DFT results

PdPtIn2 in P-3m1 by DFT-r2SCAN -> cell volume per atom 20.3 Å³/atom
monoclinic MnMg2N2 in C2/m by DFT-HSE06 -> calculated Eg^dir 0.40 eV
triclinic Mg15CaGe16AsN31 in P1, neutral vacant Ge site, μ_Ge at the Ge-rich limit by r²SCANh -> E_form 0.19 eV
Pt4Cu3Au12 in P63/m by DFT-r2SCAN -> shear modulus 27 GPa, elastic modulus (E) 78 GPa
tetragonal Ga2ZnGeAs4 in I-4 by r²SCAN+rVV10 -> total magnetic moment per atom 0.00 Bohr magnetons per atom
CdGaPS in R3m by r²SCAN+rVV10 -> E_f -0.61 eV atom⁻¹
rhombohedral V3Ba6SbO16 in R3m by DFT-HSE06 -> calculated band gap 5.42 eV
KCuHfTe3 in Cmcm by r²SCAN+rVV10 -> D_calc 6.43 g cm⁻³, formation energy with respect to competing phases -25 meV/atom, cohesive energy Ec 4.11 eV atom⁻¹
tetragonal ordered Ba0.5Sr0.5CN2 in P4/nbm by DFT-r2SCAN -> E_f -0.94 eV atom⁻¹
tetragonal InZn3LiS5 in I-4, P at the S position by r²SCAN+rVV10, against HSE06's band edges -> depth of the impurity acceptor level above the top of the valence band 1.11 eV, min(ET − EV, EC − ET) for the deepest defect level 1.11 eV
tetragonal AlCuBPN4 in I-4 by DD-r²SCANH with spin-orbit coupling -> Eg^dir − Eg (DD-r2SCANH) 0.62 eV
Ca2GaAlO5 in Ima2, (010) surface by DFT-r2SCAN -> valence band maximum below the vacuum level 6.21 eV